Calculated properties

When La<sub>3</sub>BiO<sub>4</sub>I<sub>4</sub> [Pmm2] is calculated with r2SCAN meta-GGA, the magnetic moment per atom is 0.00 μB/atom. We ran DFT (PBE) on the (110) YRu surface [Pm-3m] and found that its surface formation energy is 1.50 J m-2. When Au on 2-plane ZnS on GaP(110) is calculated with DFT (PBEsol), the log10 of the midgap density of states is 13.25 per eV and cm². When SiC: 4H-SiC with 1 C and 2 N added, structure 9ebe34 is calculated with PBEsol, the energy referenced to the starting point is 0.32 eV.